Relaxed structures from a DFT study of these cases:
- an O vacancy with added H near the interface of Al2O3 on In-terminated InP(001)
- an O vacancy near the interface of Al2O3 on In-terminated InP(001)

They can include metastable forms and reference structures, such as a clean host or a free molecule. Learned potentials proposed many of the starting structures, and made any amorphous part.

A periodic cell (Al58H3In56O97P48, charge -1), relaxed in r2SCAN:
262
Lattice="11.8136 0 0 0 11.8136 0 0.3338 0.4991 31.6408" pbc="T T T"
In 6.437 5.733 0.004
In 0.499 0.143 0.089
In 8.965 3.065 0.141
O 7.876 10.859 0.115
In 2.748 3.312 0.224
In 11.497 6.295 0.161
In 6.047 0.044 0.434
In 8.905 9.231 0.904
In 2.923 9.082 0.999
P 4.515 4.749 1.535
P 7.408 1.777 1.693
P 10.282 4.639 1.686
P 1.546 1.712 1.823
P 1.355 7.392 1.831
P 7.306 7.481 1.763
P 10.64 10.768 1.851
P 4.545 10.623 2.037
In 5.89 3.267 3.137
In 8.96 0.294 3.195
In 11.81 3.183 3.187
In 3.059 6.052 3.213
In 8.841 6.078 3.246
In 0.039 9.089 3.303
In 2.969 0.311 3.389
In 5.968 8.972 3.374
P 10.372 1.743 4.74
P 4.552 1.751 4.726
P 1.554 4.587 4.674
P 7.387 4.613 4.725
P 10.368 7.551 4.698
P 7.512 10.542 4.668
P 4.423 7.547 4.776
P 1.555 10.521 4.775
In 6.008 0.191 6.164
In 11.845 0.203 6.188
In 3.011 3.144 6.212
In 8.883 3.168 6.225
In 0.079 6.086 6.154
In 5.949 6.085 6.23
In 8.934 9.052 6.195
In 2.999 9.054 6.271
P 10.417 4.623 7.649
P 1.548 1.639 7.659
P 7.452 1.647 7.685
P 4.487 4.597 7.689
P 1.518 7.545 7.684
P 7.449 7.576 7.658
P 4.524 10.538 7.656
P 10.404 10.515 7.67
In 11.874 3.111 9.132
In 8.95 6.102 9.133
In 5.971 9.042 9.149
In 3.024 0.163 9.158
In 8.937 0.17 9.168
In 5.968 3.118 9.17
In 3.004 6.061 9.156
In 11.855 9.022 9.169
P 4.497 1.633 10.63
P 10.438 1.629 10.624
P 1.536 4.571 10.607
P 7.494 4.601 10.586
P 4.514 7.518 10.59
P 1.539 10.489 10.614
P 7.453 10.499 10.613
P 10.409 7.533 10.654
In 2.993 3.09 12.106
In 8.97 3.135 12.09
In 11.885 6.011 12.128
In 6.028 6.069 12.08
In 2.988 8.946 12.055
In 8.902 9.015 12.113
In 6.013 11.996 12.113
In 11.894 11.952 12.149
P 4.494 10.43 13.437
P 7.509 1.677 13.546
P 4.566 4.544 13.499
P 1.536 1.651 13.613
P 10.428 4.554 13.635
P 1.556 7.476 13.581
P 7.47 7.513 13.609
P 10.358 10.483 13.567
In 3.042 11.86 14.944
In 3.105 5.975 14.984
In 11.722 8.855 15.017
In 5.981 9.081 14.993
In 9 0.262 15.097
In 5.995 3.098 15.06
In 8.988 6.057 15.137
In 11.78 3.005 15.209
P 1.357 10.496 16.278
P 4.779 1.297 16.364
P 1.894 4.254 16.434
P 7.356 10.652 16.442
P 4.576 7.49 16.494
P 7.498 4.497 16.598
P 10.549 1.413 16.747
P 10.547 7.336 16.693
In 2.863 8.988 17.526
In 8.918 9.028 17.516
In 2.956 2.192 17.831
In 6.408 6.365 17.894
In 8.966 2.859 18.071
In 1.446 5.657 18.375
O 1.405 7.713 18.441
In 6.126 12.068 18.385
In 1.206 11.88 18.53
O 7.349 8.039 18.598
H 1.095 2.852 18.795
O 7.756 1.386 19.141
O 4.28 3.247 19.15
O 2.7 10.248 19.21
H 9.552 3.934 19.295
O 8.595 10.227 19.338
O 3.238 5.931 19.687
O 4.349 0.682 19.779
O 5.628 10.213 19.781
Al 4.524 4.762 19.939
O 5.955 5.824 19.921
Al 0.843 8.412 19.916
Al 7.136 9.27 19.858
O 11.168 9.32 19.987
O 0.595 4.837 20.102
O 11.629 11.764 20.179
Al 0.979 3.14 20.336
Al 3.983 10.831 20.282
Al 10.041 10.762 20.276
Al 4.359 2.236 20.748
Al 7.93 1.472 20.933
O 11.785 7.229 20.983
O 2.267 8.377 21.036
O 6.218 2.237 21.128
O 11.337 2.546 21.089
O 2.49 2.971 21.235
Al 3.061 6.844 21.173
O 9.517 0.536 21.282
O 7.119 8.248 21.371
Al 6.156 6.718 21.482
O 4.664 4.045 21.567
Al 0.37 5.687 21.587
O 8.477 3.119 21.736
Al 10.797 8.563 21.68
O 9.437 9.794 21.729
Al 11.359 0.828 21.764
O 3.17 10.702 21.969
Al 6.678 3.709 22.135
O 4.516 6.945 22.114
O 7.272 12.006 22.122
Al 10.188 3.345 22.206
O 2.099 5.734 22.225
O 4.225 1.238 22.36
O 10.797 5.017 22.459
O 6.858 5.481 22.55
O 1.191 0.954 22.585
Al 3.015 4.093 22.595
Al 2.129 9.331 22.564
O 9.738 7.549 22.719
Al 8.309 8.684 22.728
O 0.307 9.267 22.68
Al 5.912 1.11 22.799
Al 8.922 11.527 22.967
Al 2.811 12.175 23.012
O 10.795 11.592 23.26
O 10.918 2.446 23.541
O 6.43 2.719 23.584
Al 10.117 6.153 23.718
O 1.544 3.782 23.767
O 2.82 8.156 23.751
O 4.093 4.765 23.879
O 8.426 10.066 23.93
Al 0.957 2.099 23.974
Al 3.726 6.582 23.973
Al 11.78 10.391 24.03
O 8.759 1.153 24.137
O 7.503 7.769 24.067
Al 7.088 6.078 24.265
O 1.801 10.434 24.255
O 8.825 5.27 24.484
O 6.078 0.467 24.577
O 2.738 1.291 24.555
O 11.658 6.443 24.585
Al 7.264 1.766 24.791
O 5.238 6.885 24.842
Al 1.099 5.153 24.875
Al 10.215 1.678 25.097
Al 2.371 9.031 25.228
Al 8.104 9.01 25.328
O 12.008 1.438 25.427
Al 4.964 4.539 25.387
O 6.689 4.796 25.43
O 2.541 5.998 25.382
O 10.964 9.647 25.41
O 6.301 9.613 25.619
O 9.414 7.646 25.74
Al 8.423 4.172 25.909
Al 11.328 7.845 25.878
O 10.121 3.359 26.012
Al 5.362 8.196 26.045
Al 3.634 1.414 26.071
O 4.554 2.972 26.146
Al 6.025 11.291 26.052
O 7.738 2.534 26.247
O 1.21 8.377 26.366
O 3.689 8.781 26.35
O 9.668 0.509 26.496
O 0.975 4.318 26.454
O 4.512 11.837 26.752
O 8.55 9.758 26.925
Al 10.219 10.571 26.894
Al 0.71 1.008 27.012
O 4.444 5.342 26.998
Al 2.571 5.114 27.142
O 11.061 6.585 27.187
Al 9.294 6.684 27.223
O 6.53 7.477 27.227
O 2.348 1.464 27.327
Al 11.35 3.619 27.252
O 12.018 11.211 27.257
O 8.592 5.097 27.444
O 6.885 12.119 27.41
Al 8.369 1.329 27.594
Al 2.564 8.12 27.731
Al 4.767 3.665 27.899
O 11.5 2.026 28.059
O 1.889 6.461 28.096
Al 5.519 6.349 28.247
Al 7.634 8.888 28.274
O 3.026 3.822 28.376
O 10.786 9.446 28.418
Al 12.051 6.165 28.548
O 4.125 7.57 28.521
Al 5.351 12.19 28.54
O 4.849 2.097 28.633
O 6.115 4.652 28.636
O 6.069 9.704 28.644
O 8.818 7.504 28.655
O 8.515 2.714 28.761
O 11.632 4.465 28.826
O 1.977 9.549 28.847
Al 0.383 10.386 28.778
Al 7.845 4.294 28.91
Al 3.033 1.942 28.957
O 9.183 12.158 29.04
Al 10.64 1.239 29.428
O 3.659 11.966 29.351
Al 5.144 8.568 29.568
Al 9.995 8.419 29.681
O 11.458 7.142 29.803
O 8.463 9.569 29.777
O 6.092 7.106 29.917
O 11.77 11.726 29.908
Al 2.998 10.518 29.976
Al 8.022 11.235 30.001
O 6.422 12.052 30.019
O 1.705 2.173 30.149
Al 0.538 3.516 30.175
O 8.099 4.865 30.612
O 10.884 2.506 30.725
O 4.142 9.38 30.711
H 4.252 2.991 30.856
O 1.267 4.759 31.192
O 10.352 8.444 31.435
O 2.089 10.838 31.435

A periodic cell (Al58H3In56O97P48, charge -1), relaxed in r2SCAN:
262
Lattice="11.8136 0 0 0 11.8136 0 0.3338 0.4991 31.6408" pbc="T T T"
In 6.447 5.711 -0.001
In 0.505 0.134 0.069
In 8.978 3.042 0.128
O 7.878 10.846 0.103
In 2.755 3.299 0.211
In 11.499 6.287 0.156
In 6.052 0.042 0.415
In 8.914 9.226 0.895
In 2.932 9.082 1
P 4.508 4.753 1.536
P 7.402 1.778 1.687
P 10.277 4.639 1.68
P 1.538 1.715 1.816
P 1.349 7.402 1.832
P 7.305 7.486 1.756
P 10.636 10.777 1.847
P 4.545 10.64 2.031
In 5.887 3.277 3.132
In 8.955 0.306 3.19
In 11.812 3.199 3.177
In 3.055 6.068 3.211
In 8.841 6.09 3.24
In 0.038 9.105 3.302
In 2.967 0.33 3.381
In 5.971 8.991 3.362
P 4.535 1.78 4.732
P 10.357 1.776 4.733
P 1.536 4.619 4.677
P 7.374 4.64 4.723
P 10.355 7.576 4.7
P 7.497 10.572 4.672
P 4.413 7.583 4.768
P 1.545 10.554 4.777
In 5.993 0.226 6.168
In 11.833 0.248 6.178
In 2.996 3.185 6.213
In 8.874 3.205 6.222
In 0.066 6.122 6.164
In 5.939 6.126 6.219
In 8.922 9.086 6.191
In 2.997 9.098 6.267
P 1.515 1.696 7.664
P 7.432 1.697 7.687
P 4.464 4.657 7.685
P 10.387 4.673 7.664
P 1.505 7.603 7.683
P 7.424 7.627 7.659
P 4.504 10.587 7.676
P 10.386 10.568 7.661
In 11.847 3.17 9.148
In 8.917 6.164 9.143
In 2.991 0.228 9.157
In 8.917 0.218 9.159
In 5.949 3.185 9.158
In 2.996 6.134 9.158
In 5.959 9.094 9.165
In 11.847 9.094 9.157
P 4.465 1.715 10.615
P 10.392 1.684 10.635
P 1.5 4.669 10.603
P 7.434 4.686 10.602
P 4.492 7.59 10.622
P 10.383 7.624 10.638
P 1.499 10.572 10.631
P 7.447 10.556 10.629
In 5.975 0.253 12.08
In 2.977 3.202 12.075
In 8.918 3.209 12.072
In 5.988 6.148 12.142
In 11.856 6.131 12.118
In 2.97 9.049 12.066
In 8.908 9.085 12.142
In 11.832 0.199 12.176
P 4.49 10.523 13.449
P 7.412 1.786 13.532
P 1.5 1.767 13.56
P 4.473 4.647 13.56
P 10.388 4.647 13.577
P 1.53 7.588 13.59
P 7.49 7.58 13.643
P 10.332 10.543 13.658
In 3.03 12.027 14.873
In 5.998 9.168 15.001
In 8.865 0.356 15.065
In 5.897 3.167 15.086
In 11.854 3.219 15.125
In 3.026 6.107 15.062
In 11.795 8.96 15.121
In 8.95 6.044 15.163
P 1.436 10.696 16.295
P 4.58 1.455 16.461
P 4.629 7.572 16.466
P 7.277 10.773 16.473
P 10.39 1.738 16.582
P 7.396 4.578 16.628
P 1.546 4.703 16.597
P 10.429 7.416 16.718
In 2.944 9.09 17.432
In 9.109 9.455 17.648
In 2.995 2.933 17.663
In 11.289 11.46 17.884
In 6.455 6.526 17.962
In 8.819 2.995 18.139
In 6.048 0.298 18.441
In 0.329 6.199 18.399
O 1.446 7.938 18.36
O 7.44 8.185 18.573
H 1.578 2.157 18.801
O 7.751 1.417 19.137
O 4.42 3.302 19.13
H 9.573 4.06 19.281
O 2.648 10.11 19.295
O 8.469 10.362 19.539
O 3.357 5.976 19.643
O 4.282 0.665 19.745
Al 1.276 8.995 19.741
O 5.556 10.2 19.791
O 0.641 4.581 19.852
Al 4.591 4.824 19.949
O 6.062 5.838 19.948
Al 7.089 9.291 19.912
O 11.388 9.326 20.049
O 11.493 11.777 20.091
Al 1.069 2.926 20.227
Al 3.924 10.821 20.297
Al 10.04 10.671 20.377
O 11.642 6.918 20.615
Al 4.354 2.217 20.716
Al 7.919 1.402 20.947
O 11.382 2.459 21.004
O 6.207 2.165 21.12
Al 3.032 6.781 21.112
O 2.204 8.297 21.099
O 2.55 2.9 21.181
O 9.488 0.481 21.38
Al 0.38 5.472 21.352
O 7.101 8.228 21.393
O 4.703 4.01 21.55
Al 6.149 6.708 21.528
Al 10.92 8.318 21.518
Al 11.35 0.761 21.748
O 8.479 3.056 21.697
O 9.548 9.549 21.668
O 3.13 10.629 21.979
Al 10.208 3.231 22.13
Al 6.655 3.665 22.113
O 2.049 5.611 22.091
O 4.479 6.887 22.127
O 7.252 11.95 22.147
O 4.219 1.173 22.335
O 10.872 4.865 22.381
O 1.197 0.894 22.539
Al 3.021 4.054 22.554
O 6.861 5.43 22.55
O 9.795 7.363 22.638
Al 2.11 9.23 22.62
Al 8.413 8.566 22.685
O 0.295 9.013 22.714
Al 5.896 1.065 22.8
Al 8.904 11.516 23.021
Al 2.808 12.116 22.984
O 10.808 11.469 23.232
O 10.921 2.318 23.469
O 6.431 2.675 23.568
Al 10.189 5.989 23.629
O 1.57 3.699 23.743
O 4.095 4.724 23.85
O 2.841 8.084 23.786
Al 0.968 2.022 23.944
Al 3.771 6.542 23.949
O 8.477 9.985 23.88
O 7.55 7.698 24.034
Al 11.722 10.208 23.984
O 8.752 1.114 24.168
Al 7.167 6.006 24.243
O 1.74 10.318 24.241
O 8.87 5.177 24.446
O 2.736 1.199 24.54
O 6.07 0.433 24.584
O 11.657 6.33 24.589
Al 7.246 1.739 24.799
Al 1.127 5.074 24.849
O 5.257 6.824 24.854
Al 10.227 1.629 25.094
Al 2.351 8.956 25.248
Al 8.12 8.948 25.297
O 12.014 1.418 25.416
Al 4.975 4.535 25.37
O 6.716 4.752 25.418
O 2.56 5.926 25.374
O 10.941 9.549 25.418
O 6.306 9.558 25.588
O 9.39 7.582 25.765
Al 8.444 4.12 25.9
Al 11.309 7.744 25.863
Al 3.644 1.371 26.049
O 10.136 3.304 25.993
Al 5.36 8.149 26.041
Al 6.031 11.235 26.046
O 4.557 2.944 26.119
O 7.742 2.493 26.256
O 0.992 4.255 26.439
O 1.194 8.293 26.38
O 3.682 8.729 26.365
O 9.683 0.457 26.493
O 4.52 11.792 26.745
O 8.539 9.716 26.905
Al 10.22 10.508 26.881
Al 0.716 0.955 26.991
O 4.456 5.305 27.001
Al 2.575 5.065 27.127
Al 11.368 3.569 27.235
O 11.05 6.514 27.194
Al 9.286 6.632 27.24
O 6.516 7.445 27.243
O 12.028 11.155 27.236
O 2.354 1.42 27.305
O 8.595 5.04 27.441
O 6.893 12.07 27.402
Al 8.377 1.28 27.588
Al 2.557 8.063 27.744
Al 4.775 3.624 27.88
O 11.51 1.976 28.047
O 1.889 6.4 28.101
Al 5.513 6.309 28.257
Al 7.621 8.849 28.257
O 3.034 3.774 28.363
O 10.775 9.415 28.42
O 4.113 7.523 28.546
Al 5.349 12.141 28.523
O 4.855 2.053 28.614
O 6.116 4.61 28.642
Al 12.05 6.116 28.55
O 6.053 9.676 28.63
O 8.807 7.464 28.664
O 8.526 2.666 28.767
O 11.638 4.413 28.815
Al 0.379 10.348 28.768
Al 3.037 1.903 28.932
Al 7.845 4.246 28.906
O 1.969 9.503 28.854
O 9.187 12.115 29.035
O 3.655 11.929 29.337
Al 10.64 1.204 29.415
Al 5.138 8.538 29.566
Al 9.983 8.389 29.676
O 11.444 7.098 29.8
O 8.445 9.533 29.77
O 6.093 7.08 29.922
O 11.776 11.694 29.897
Al 2.992 10.485 29.969
Al 8.017 11.202 29.99
O 6.418 12.019 30.009
O 1.723 2.142 30.146
Al 0.551 3.482 30.166
O 8.102 4.833 30.607
O 10.897 2.468 30.722
O 4.143 9.357 30.714
H 4.283 2.984 30.867
O 1.268 4.732 31.183
O 10.362 8.438 31.427
O 2.092 10.825 31.433

A periodic cell (Al58H3In56O97P48, net moment 1 μB), relaxed in r2SCAN:
262
Lattice="11.8136 0 0 0 11.8136 0 0.3338 0.4991 31.6408" pbc="T T T"
In 0.506 0.132 0.066
In 8.981 3.045 0.137
O 7.887 10.847 0.102
In 2.754 3.305 0.214
In 11.5 6.289 0.158
In 6.058 0.037 0.416
In 8.92 9.227 0.901
In 2.933 9.08 0.997
P 4.51 4.756 1.536
P 7.403 1.777 1.69
P 10.279 4.642 1.685
P 1.538 1.716 1.814
P 1.349 7.403 1.834
P 7.306 7.486 1.756
P 10.64 10.78 1.85
P 4.545 10.639 2.03
In 5.887 3.277 3.131
In 8.957 0.307 3.19
In 11.814 3.198 3.178
In 3.055 6.069 3.21
In 8.84 6.092 3.241
In 0.04 9.107 3.303
In 2.968 0.331 3.378
In 5.97 8.99 3.36
P 4.533 1.782 4.734
P 10.357 1.777 4.737
P 1.536 4.62 4.68
P 7.372 4.642 4.727
P 10.354 7.581 4.703
P 7.496 10.573 4.674
P 4.412 7.584 4.771
P 1.544 10.558 4.78
In 5.992 0.228 6.163
In 11.832 0.25 6.179
In 2.996 3.188 6.211
In 8.873 3.207 6.218
In 0.065 6.125 6.159
In 5.936 6.128 6.219
In 8.921 9.09 6.191
In 2.997 9.1 6.263
P 1.514 1.702 7.669
P 7.429 1.701 7.69
P 4.461 4.66 7.693
P 10.384 4.677 7.666
P 1.504 7.605 7.685
P 7.422 7.63 7.664
P 4.503 10.59 7.678
P 10.382 10.572 7.669
In 11.846 3.179 9.143
In 8.914 6.164 9.138
In 2.993 0.233 9.15
In 8.912 0.225 9.158
In 5.949 3.188 9.156
In 2.991 6.139 9.156
In 5.956 9.098 9.16
In 11.845 9.095 9.152
P 4.463 1.719 10.623
P 10.387 1.698 10.64
P 1.495 4.676 10.614
P 7.433 4.688 10.611
P 4.487 7.596 10.628
P 10.383 7.621 10.642
P 1.5 10.576 10.629
P 7.439 10.563 10.635
In 5.972 0.26 12.082
In 2.978 3.21 12.071
In 8.917 3.219 12.079
In 5.98 6.149 12.135
In 11.849 6.133 12.125
In 2.966 9.056 12.06
In 8.903 9.085 12.123
In 11.836 0.212 12.152
P 7.421 1.784 13.546
P 4.476 10.534 13.461
P 1.494 1.775 13.563
P 4.47 4.651 13.569
P 10.383 4.654 13.609
P 1.52 7.604 13.601
P 7.486 7.587 13.64
P 10.334 10.552 13.635
In 3.032 0.245 14.874
In 8.881 0.335 15.049
In 5.995 9.174 14.982
In 5.905 3.174 15.08
In 11.858 3.216 15.131
In 3.01 6.109 15.053
In 11.782 8.995 15.097
In 8.933 6.067 15.166
P 1.439 10.698 16.307
P 4.62 7.577 16.447
P 4.582 1.471 16.468
P 7.278 10.787 16.469
P 10.366 1.736 16.606
P 7.398 4.581 16.636
P 1.536 4.71 16.607
P 10.458 7.445 16.722
In 2.961 9.093 17.443
In 8.944 9.278 17.6
In 3.001 2.954 17.673
In 6.376 6.485 17.966
In 11.521 11.684 17.968
In 8.798 3.009 18.171
In 6.029 0.328 18.45
In 0.364 6.201 18.432
O 1.456 7.948 18.357
O 7.361 8.156 18.585
H 1.554 2.156 18.802
O 7.753 1.407 19.142
O 4.418 3.304 19.14
H 9.581 4.075 19.29
O 2.659 10.12 19.297
O 8.543 10.305 19.446
O 3.348 5.974 19.648
O 4.265 0.674 19.744
Al 1.286 9 19.741
O 5.587 10.239 19.8
O 0.644 4.586 19.869
Al 7.1 9.299 19.922
Al 4.578 4.819 19.973
O 6.051 5.826 19.958
O 11.392 9.345 20.019
O 11.508 11.801 20.095
Al 1.066 2.93 20.243
Al 3.934 10.831 20.31
Al 10.055 10.671 20.371
O 11.649 6.926 20.604
Al 4.349 2.215 20.733
Al 7.916 1.403 20.954
O 11.367 2.464 20.989
O 6.205 2.164 21.118
Al 3.033 6.78 21.123
O 2.207 8.297 21.094
O 2.546 2.898 21.189
O 9.487 0.458 21.36
Al 0.377 5.481 21.368
O 7.104 8.229 21.387
Al 6.15 6.707 21.536
Al 10.918 8.323 21.506
O 4.694 3.999 21.565
O 9.534 9.539 21.636
O 8.479 3.051 21.694
Al 11.332 0.794 21.804
O 3.137 10.621 21.978
Al 10.204 3.243 22.128
Al 6.65 3.661 22.122
O 2.046 5.613 22.098
O 4.48 6.883 22.129
O 7.251 11.94 22.136
O 4.221 1.156 22.335
O 10.867 4.871 22.389
O 1.201 0.89 22.54
Al 3.014 4.054 22.569
O 6.857 5.425 22.551
O 9.805 7.367 22.63
Al 2.113 9.227 22.619
Al 8.418 8.559 22.685
O 0.295 9.024 22.691
Al 5.896 1.05 22.81
Al 8.897 11.509 23.022
Al 2.808 12.101 22.993
O 10.8 11.453 23.222
O 10.925 2.273 23.429
O 6.43 2.661 23.569
Al 10.181 6.001 23.644
O 1.562 3.698 23.745
O 2.838 8.08 23.783
O 4.093 4.72 23.859
O 8.484 9.975 23.869
Al 0.991 2.013 23.956
Al 3.769 6.539 23.969
O 7.557 7.692 24.024
Al 11.723 10.203 23.981
O 8.75 1.112 24.155
O 1.744 10.318 24.229
Al 7.15 6.007 24.251
O 8.863 5.175 24.44
O 2.735 1.2 24.54
O 6.077 0.417 24.58
O 11.66 6.334 24.587
Al 7.246 1.729 24.805
O 5.269 6.829 24.847
Al 1.124 5.077 24.858
Al 10.225 1.621 25.092
Al 2.355 8.956 25.248
Al 8.123 8.941 25.294
O 12.012 1.411 25.409
Al 4.976 4.509 25.375
O 6.713 4.74 25.415
O 2.559 5.929 25.374
O 10.944 9.545 25.412
O 6.313 9.551 25.58
O 9.395 7.573 25.755
Al 8.447 4.117 25.894
Al 11.314 7.744 25.869
O 10.146 3.303 25.968
Al 5.365 8.148 26.046
Al 6.032 11.224 26.05
Al 3.642 1.36 26.058
O 4.562 2.926 26.121
O 7.752 2.488 26.253
O 0.994 4.252 26.44
O 1.198 8.295 26.376
O 3.687 8.727 26.36
O 9.68 0.451 26.481
O 4.517 11.78 26.739
O 8.543 9.71 26.899
Al 10.221 10.504 26.883
Al 0.709 0.954 26.993
O 4.458 5.293 26.994
Al 2.577 5.06 27.134
Al 11.363 3.571 27.233
O 11.055 6.512 27.192
Al 9.29 6.627 27.237
O 6.526 7.435 27.235
O 12.025 11.151 27.232
O 2.349 1.415 27.306
O 8.605 5.032 27.436
O 6.892 12.069 27.396
Al 8.379 1.272 27.588
Al 2.559 8.061 27.744
Al 4.778 3.616 27.885
O 11.499 1.975 28.039
O 1.89 6.399 28.1
Al 5.521 6.302 28.254
Al 7.624 8.844 28.255
O 3.037 3.768 28.363
O 10.776 9.411 28.416
O 4.12 7.516 28.534
Al 5.35 12.133 28.527
O 4.855 2.044 28.613
O 6.124 4.603 28.635
Al 12.051 6.114 28.554
O 6.051 9.669 28.614
O 8.81 7.46 28.659
O 8.537 2.661 28.761
O 11.638 4.41 28.813
O 1.969 9.5 28.849
Al 0.379 10.347 28.767
Al 3.036 1.897 28.935
Al 7.853 4.239 28.905
O 9.189 12.106 29.026
O 3.655 11.923 29.334
Al 10.635 1.207 29.416
Al 5.14 8.533 29.561
Al 9.984 8.386 29.676
O 11.444 7.097 29.8
O 8.443 9.528 29.766
O 6.098 7.076 29.915
O 11.774 11.696 29.892
Al 2.992 10.48 29.967
Al 8.023 11.198 29.991
O 6.421 12.009 30.008
O 1.718 2.139 30.142
Al 0.548 3.482 30.169
O 8.105 4.828 30.605
O 10.894 2.47 30.722
O 4.143 9.35 30.708
H 4.275 2.989 30.863
O 1.266 4.734 31.182
O 10.362 8.439 31.426
O 2.091 10.821 31.429
In 6.784 6.21 31.637
